Simulation summary

We ran LDA on t-ZrO2:Si (P42/nmc, Si/total cations = 12.5%, dopants grouped on neighboring cation sites) (σ = 0, Zr28Si4O64 supercell) (remark: not checked against measurements; the tetragonal cell is distorted, and is tetragonal only on average) and found that its orientationally averaged ε_∞ is 5.32.
We ran PBEsol on a Co_Ru center in B2 ruthenium aluminide (remark: not checked against measurements) and found that its formation energy change ΔE_form for a -1.5% hydrostatic change in cell volume is -69 meV, its formation energy change ΔE_form for a +1.5% hydrostatic change in cell volume is 64 meV, its ΔE_f at -2% biaxial strain in the (001) plane is -108 meV, its ΔE_f at +2% biaxial strain in the (001) plane is 80 meV, its formation energy relative to the unstrained crystal at -1% strain under [100] uniaxial stress is -17 meV and its formation energy relative to the unstrained crystal at +1% strain under [100] uniaxial stress is 14 meV.
When a free-standing 2.32 nm thick (100) film of Cu in Fm-3m (13 atomic layers, 300 K, current along [011]) is calculated with PBEsol on rescaled r2SCAN geometries (remark: not checked against measurements), the width-normalised ballistic conductance for a chemical potential shift of -0.2 eV is 33.7 G₀/nm, the width-normalised ballistic conductance for a chemical potential shift of -0.1 eV is 34.0 G₀/nm, the width-normalised ballistic conductance for a chemical potential shift of +0.1 eV is 34.9 G₀/nm and the width-normalised ballistic conductance for a chemical potential shift of +0.2 eV is 35.7 G₀/nm.
We ran r²SCAN on an O vacancy holding one H in amorphous In-Ga-Zn oxide (In:Ga:Zn = 1:1:4) (charge +1, with H bonded to Ga at 1.64 Å, Zn at 1.83 Å, and 2.80 Å from the nearest O) (remark: a learned potential made the glass; this method's wavenumbers just missed their lab check) and found that its ω_max of H (harmonic) is 1618 1/cm and its Bader net charge on hydrogen is -0.46 e.
We ran r2SCAN+rVV10 on r2SCAN geometries on one impact of a neutral 66 eV Ar atom on graphite(0001) (incident along the normal, on a line that passes 0.70 Å from C at the top and 0.72 Å from C at the top, slab at 0 K, at the moment of the greatest force on the projectile) (remark: not checked against measurements; one trajectory, not a mean) and found that its relative potential energy (reference: substrate at rest, projectile far from the surface) is 26.51 eV.
We ran HSE06 on the (V_Mg–H_i) defect complex in magnesium oxide (MgO) in Fm-3m (charge 0, spin 1/2, about C4v symmetry, nucleus: Mg with 6 O at 2.04 to 2.15 Å, 2.14 Å from the atom with the most spin, mean of 4 alike) (remark: HSE06, which gave the structure, may spread the hole too far; the isotropic part lacks core polarization) and found that its isotropic part of the ²⁵Mg hyperfine tensor is 2.12 MHz and its magnesium-25 anisotropic HFCC b defined by A∥ = a_iso + 2b is -0.23 MHz.
We ran r2SCAN+rVV10 on the etch step (*N)2(*NH)SnF + H2O(g) → (*N)2SnF(OH)···*NH2 (H2O adding across the Sn-N back bond (to *NH); Sn in place of the reacting Si atom) on β-Si3N4(0001) with 6.0 NH2 and 6.0 NH per nm² (1.50 nm² cell) (remark: not checked against measurements) and found that its adsorption energy ΔE_ads of the unreacted species (more negative = more strongly bound) is -0.57 eV and its energy of the product state with respect to the non-interacting reactants is -0.94 eV.
When HfCl4 adsorbed on a full inhibitor layer of C6H6 (bound by C6H6 → C6H6*; 2.5 per nm²) on Ru(0001) (clean surface) (lateral cell area: 1.57 nm²) is calculated with transition-state theory on rev-vdW-DF2//r2SCAN+rVV10 (remark: not checked against measurements; with estimated vibrations), the log10 k_des (k_des in s⁻¹) for desorption of the intact molecule at 150 °C is 12.6.
We ran PBEsol on wurtzite AlN with Zn on 4.17% of the cation sites and O on 4.17% of the anion sites (stress-free, one quasi-random Al46Zn2N46O2 cell, single domain) (remark: the same calculation in r2SCAN+rVV10 missed its lab check) and found that its piezoelectric tensor component d33 is 6.0 pm/V, its piezoelectric tensor component d31 is -2.5 pm/V, its piezoelectric tensor component d15 is -3.2 pm/V and its d33,f of a substrate-clamped film along the c axis is 4.48 pm/V.
When an O atom (neighbours Ga at 1.85 Å (which has 5 O), In at 2.09 Å (5 O), In at 2.18 Å (6 O); 3.73 Å from the defect) at an O vacancy (charge +1; the missing O was bonded to 3 In; nearest metals In at 2.0 Å, In at 2.1 Å, In at 2.5 Å, Ga at 3.4 Å and In at 3.4 Å) in amorphous In-Ga mixed oxide with a molar In-to-Ga ratio of 1:1 is calculated with LAK on r2SCAN geometries (remark: not checked against measurements; a learned potential made the glass; this form is never the stable one in HSE06), the ¹⁷O Fermi contact term is -35.2 MHz, the principal value of A(¹⁷O) with the smallest magnitude is -26.8 MHz, the ¹⁷O hyperfine coupling A_yy (intermediate-magnitude principal value) is -26.8 MHz and the largest-magnitude ¹⁷O A-tensor principal component is -52.1 MHz.
We ran HSE06 on the (Al_Hf–H_i) defect complex in monoclinic hafnium oxide in P21/c (charge -1, spin 1/2, about C1 symmetry, nucleus: O with 4 Hf at 2.12 to 2.28 Å, 2.16 Å from the atom with the most spin) (remark: this charge is never the stable one) and found that its principal component of A(¹⁷O) with the smallest absolute value is 2.57 MHz, its ¹⁷O A-tensor eigenvalue of intermediate magnitude is 3.92 MHz, its principal component of A(¹⁷O) with the largest absolute value is -17.1 MHz and its core correction A_1c to the ¹⁷O Fermi-contact hyperfine coupling is 3.90 MHz.
When gaseous CoOCl2 (name: dichlorooxocobalt) is calculated with binary-encounter-Bethe (BEB) theory on Hartree-Fock orbitals with an ωB97M-V threshold (remark: not checked against measurements; Hartree-Fock's electronic state may differ from DFT's), the peak electron-impact TICS is 9.40 Å² and the incident electron energy at maximum ionization cross section is 82 eV.
When the SiFN(CH3)2* → SiN(CH3)2* + F* step on the Ni-terminated δ-Ni2Si(100) slab (axes b < a < c) is calculated with RPBE//rev-vdW-DF2 (remark: not checked against measurements), the ΔE_rxn (species adsorbed separately) is 0.69 eV.
When Ta(CH3)(ads) + H(ads) → Ta(ads) + CH4(ads) on Al-terminated Al3Ta(110) is calculated with optB88-vdW//rev-vdW-DF2 (remark: this method puts whole depositions too far uphill), the ΔE_rxn (species adsorbed separately) is -0.06 eV.
We ran r²SCAN on a Ga atom (bonded to 4 O; to 5 O without the defect; 2.37 Å from the defect) at an O vacancy holding one H (charge +1; as H on metal; the missing O was bonded to 2 In, 1 Ga and 1 Zn; nearest metals In at 2.1 Å, Zn at 2.2 Å, In at 2.2 Å, Ga at 2.4 Å and In at 3.6 Å) in amorphous InGaZnO_x (In/Ga/Zn molar ratio 10/1/1) (remark: such values missed their lab check; a learned potential made the glass) and found that its NQCC C_Q for Ga-71 is 18.2 MHz and its EFG asymmetry parameter η is 0.51.
We ran B2GP-PLYP-D3(BJ)//ωB97X-D3(BJ) on the gas-phase electron-impact dissociative ionization e + SiH(NH2) → Si(NH2)⁺ + H + 2e (remark: not checked against measurements) and found that its thermodynamic threshold (T = 0 K) is 9.90 eV.
We ran r²SCAN on La5Ni2Al3 in Cmcm (r2SCAN-relaxed structure, b < c < a) and found that its ρ₀λ product along a (constant mean free path approximation) is 29.0 ×10⁻¹⁶ Ω m², its ρ₀λ product along b (constant mean free path approximation) is 35.0 ×10⁻¹⁶ Ω m², its ρλ along the c axis at constant λ is 23.3 ×10⁻¹⁶ Ω m² and its resistivity × mean free path (constant MFP, based on direction-averaged conductivity) is 28.3 ×10⁻¹⁶ Ω m².
We ran HSE06 on r2SCAN geometries on In-doped Si (Fd-3m, 9.2×10²⁰ cm⁻³, 1.85 at.% substitutional In) (neutral dopants in a periodic supercell, undoped r2SCAN lattice parameters, without SOC) (remark: not checked against measurements; its carriers are neither clearly free nor bound) and found that its band velocity relative to the undoped band's (corrected for the array's band folding, valence band, at the level that one hole per dopant would reach) is 0.97, its surviving spectral weight of the unfolded band (VB, at the energy for 1 hole/dopant) is 65 %, its share of the band on In (valence band, at the level that one hole per dopant would reach) is 14 % and its share of the band on the replaced atom before doping (valence band, at the level that one hole per dopant would reach) is 1.9 %.
When gaseous Mo(iPrCp)H2⁺ (triplet, rearranged, cation of: dihydrido(isopropylcyclopentadienyl)molybdenum) is calculated with ωB97X-D3(BJ), the Hirshfeld charge of the molybdenum atom is 0.58 e and the spin population (Hirshfeld) of the molybdenum atom is 1.77.
We ran ωB97X-D3(BJ) on the gas-phase ligand exchange Ir(CH2CHCH2)(CO)3 + AlH3 → IrH(CO)3 + AlH2(CH2CHCH2) and found that its bond length r(Ir–C) (reactant 1, reacting bond) is 2.13 Å, its BO_Mayer(Ir–C) of the reacting bond in reactant 1 is 1.79, its Ir partial charge in the first reactant (Hirshfeld scheme) is 0.07 e, its r(Al-H) for the reacting bond of reactant 2 is 1.59 Å, its Al–H Mayer bond order in the second reactant (reacting bond) is 0.95 and its Hirshfeld atomic charge q(Al) in the second reactant is 0.49 e.
When a regular Al–O bond near the amorphous Al2O3/bixbyite In2O3(001) heterojunction (0.4 Å into the amorphous Al2O3 from interface 1, total charge 0, reaction: Al-O + H2O → Al-OH + H-O) is calculated with HISS (remark: one path at one site in one model; the bonds that change differ from those named; an end point may not be fully relaxed; the path dips below its start; not checked against measurements), the forward energy barrier is 1.34 eV and the energy of the final state relative to the initial state is 0.44 eV.
When an adlayer of CHC on Si-terminated CoSi2(111) (1.12 nm² cell) is calculated with optB88-vdW//rev-vdW-DF2 (remark: not checked against measurements), the average formation energy per adsorbate at a coverage of 8.1 nm⁻², relative to gas-phase CH4 and H2 is 3.66 eV.
We ran scalar-relativistic ωB97M-V on an isolated pair of neutral Ti and W atoms (lowest electronic state found, relative to the separate atoms) (remark: not checked against measurements; lacks spin-orbit coupling, which matters here) and found that its pair interaction energy at an interatomic distance of 1.6 Å is 2.492 eV, its pair interaction energy at an interatomic distance of 1.8 Å is -0.860 eV and its pair interaction energy at an interatomic distance of 2 Å is -1.489 eV.
We ran r2SCAN+rVV10 on the reaction O-H* + MoO2Cl2 → O-MoO2Cl* + HCl (first ligand exchange) on β-Ga2O3(010), hydroxylated, terminal OH 5.8 nm⁻², bridging OH 5.8 nm⁻² (1.37 nm² slab cell) and found that its Bader charge of the reacting O atom at the transition state is -1.19 e, its Bader charge of the reacting H atom at the transition state is 0.55 e, its Bader charge of the reacting Mo atom at the transition state is 2.60 e and its Bader charge of the reacting Cl atom at the transition state is -0.66 e.
When the aqueous cleavage of the Si-N bond of SiH3-NHSiH3 (a cluster model of hydrogen-rich nitride or polysilazane) by F⁻ (3 additional explicit water molecules, 1 M etchant, associative mechanism) is calculated with DLPNO-CCSD(T)/CBS//B3LYP-D4 plus ωB97M-V/SMD solvation (remark: this method missed its lab check; the change with temperature is unreliable; rough, as its top isn't a saddle; ωB97M-V's Si-N barriers are far below those from measured etch rates), the base-10 logarithm of the per-bond Eyring rate in s⁻¹ at 80 °C and an etchant concentration of 1 mol L⁻¹ is 0.1.
We ran transition-state theory on r2SCAN+rVV10 on HfCl4 adsorbed on a full inhibitor layer of (dimethylamino)trimethylsilane (bound by SiMe3(NMe2) + H* → SiC3H9* + C2H7N; 2.7 per nm²) on a-Al2O3 with an OH site density of 7.2 sites/nm² (supercell area 1.11 nm², p_gas = 10 Pa) (remark: not checked against measurements; one patch of a glass that a learned potential made; the slab has a lower form; with estimated vibrations) and found that its log10(θ) at adsorption-desorption equilibrium for the intact molecule, 250 °C, reactions ignored is -7.1.
When the gas-phase dissociation EtSH → CH3CH2S + H (parent molecule: ethanethiol) is calculated with ωB97M-V//ωB97X-D3(BJ) (remark: not checked against measurements), the ΔE_diss(0 K) is 3.67 eV.
When a free pair of neutral palladium and tantalum atoms (lowest state found, referenced to the free atoms) is calculated with scalar-relativistic CCSD(T) (remark: not checked against measurements; lacks spin-orbit coupling, which matters here), the pair interaction energy at an interatomic distance of 1.8 Å is 0.996 eV.
When the initial uptake of tetrakis(tert-butoxo)hafnium after the inhibitor (dimethylamino)trimethylsilane (100 Pa; a layer with a one-molecule gap in each cell wherever it stays) on bare Cu(111) surface relative to amorphous SiO2 with 4.1 OH nm⁻² (10 Pa precursor partial pressure) is calculated with transition-state theory on rev-vdW-DF2//r2SCAN+rVV10 (no better than guessing on published processes) (remark: this method missed its lab check on sticking probabilities; first steps on ideal surfaces, not a film's selectivity; one patch of a glass that a learned potential made; the limits are for a further step that takes 1 s or no time; the slab has a lower form; this approach missed its lab check on selectivity; uptake on SiO2 may be too high), the lower estimate of log10 of the relative uptake rate, Cu(111) vs. SiO2, at T = 250 °C is 2.5 and the upper limit of the log10 uptake-rate ratio Cu(111)/SiO2 at 250 °C is 5.4.
We ran r2SCAN+rVV10//rev-vdW-DF2 on the reaction Ti(CH3CH(CH2)CH3)(N(CH3)2)2Cl* + H* → Ti(N(CH3)2)2Cl* + CH3CH(CH3)CH3* on Al-terminated γ-TiAl(110) (remark: this method puts whole depositions too far uphill; the slab's lower magnetic state isn't used) and found that its ΔE_rxn (species adsorbed separately) is -0.45 eV.
When the (S_O–V_O) defect complex in α-quartz silica (total magnetization (μB): 1 for q = -1, 0 for q = -2, metastable minimum for q = -1) is calculated with HSE06 (remark: the same atoms are lower as another defect; it has rearranged away from the named sites; one vibration describes it poorly; such values missed their lab check), the Huang–Rhys factor S for relaxation in charge state -1 from the geometry of charge state -2 is 110, the effective phonon frequency ħΩ for charge state -1 in the -1/-2 configuration coordinate diagram is 24 meV, the Huang–Rhys factor S for relaxation in charge state -2 from the geometry of charge state -1 is 75, the effective phonon frequency ħΩ for charge state -2 in the -1/-2 configuration coordinate diagram is 26 meV and the free-to-bound emission linewidth at 0 K (hole capture in charge state -2) is 0.54 eV.
We ran r2SCAN + spin-orbit coupling + Boltzmann transport with a constant relaxation time on CaAuIn in Pnma (geometry optimized at the r²SCAN level, axis convention b < a < c) (remark: the same calculation in r2SCAN missed its lab check on Hall coefficients for a constant mean free path) and found that its ordinary R_H (B ∥ a, B → 0, 295 K) is 2.79 ×10⁻¹⁰ m³/C, its initial slope dρ_H/dB of the ordinary Hall resistivity for B ∥ b at 295 K (negative if electron-like) is -9.20 ×10⁻¹⁰ m³/C, its low-field ordinary Hall coefficient R_H at 295 K for B ∥ c is -5.01 ×10⁻¹⁰ m³/C and its ordinary Hall effect (OHE) coefficient averaged over orientations at 295 K (weak field, negative for electrons) is -3.81 ×10⁻¹⁰ m³/C.